First-principles data

Calculations on WNi4Pt (space group F-43m) with r²SCAN yield a mean Bader basin volume (W) of 13.8 Å³, a mean Bader basin volume (Ni) of 10.0 Å³ and a mean Bader basin volume (Pt) of 17.0 Å³.
Calculations on ZnAuNb3 (space group No. 198) with r²SCAN yield a mean Bader basin volume (Nb) of 16.8 Å³, a mean Bader basin volume (Au) of 21.1 Å³ and a mean Bader basin volume (Zn) of 13.2 Å³.
With r²SCAN, we obtain for Mn7PtN2 (space group P4/mmm) a mean Bader basin volume (Mn) of 12.0 Å³, a mean Bader basin volume (Pt) of 22.9 Å³ and a mean Bader basin volume (N) of 9.7 Å³.
With r²SCAN, we obtain for Yb2SrO4 (space group No. 62) a mean Bader basin volume (Sr) of 16.0 Å³, a mean Bader basin volume (Yb) of 12.2 Å³ and a mean Bader basin volume (O) of 14.4 Å³.